DFT results

the gas-phase dissociative electron attachment e⁻ + LaCl2(SMe) → LaCl(SMe)⁻ + Cl; PBE0-D3(BJ)//ωB97X-D3(BJ) (remark: not checked against measurements); thermochemical threshold energy at 0 K 4.32 eV
dissociative electron capture by gaseous TaBr2 to give TaBr⁻ and atomic bromine; ωB97M-V//ωB97X-D3(BJ) (remark: not checked against measurements; includes a large, rough spin-orbit shift; a ground state's spin is unsure); thermochemical threshold energy at 0 K 2.91 eV
the gas-phase dissociative ionization e⁻ + TaCl4(OAc) → TaCl4⁺ + OAc + 2 e⁻; B2GP-PLYP-D3(BJ)//ωB97X-D3(BJ) (remark: not checked against measurements); thermochemical threshold energy at 0 K 11.48 eV
reaction MoSF3(g) + e⁻ → MoF3⁺(g) + S⁻(g) + e⁻; PBE0-D3(BJ)//ωB97X-D3(BJ) (remark: not checked against measurements); thermochemical threshold energy at 0 K 11.24 eV
the gas-phase dissociative ionization e⁻ + HfH3(SH) → HfH2(SH) + H⁺ + 2 e⁻; ωB97M-V//ωB97X-D3(BJ) (remark: not checked against measurements); thermochemical threshold energy at 0 K 16.83 eV
gas-phase dissociative ionization e⁻ + GeH2(iPr) → GeH(iPr)⁺ + H + 2 e⁻; B2GP-PLYP-D3(BJ)//ωB97X-D3(BJ) (remark: not checked against measurements); thermochemical threshold energy at 0 K 10.25 eV
dissociative electron capture by gaseous HfCl2(NH2) to give HfCl(NH2)⁻ and atomic chlorine; B2GP-PLYP-D3(BJ)//ωB97X-D3(BJ) (remark: not checked against measurements); thermochemical threshold energy at 0 K 4.52 eV
the gas-phase dissociative ionization e⁻ + AsO2I → AsO2 + I⁺ + 2 e⁻; B2GP-PLYP-D3(BJ)//ωB97X-D3(BJ) (remark: not checked against measurements); thermochemical threshold energy at 0 K 11.84 eV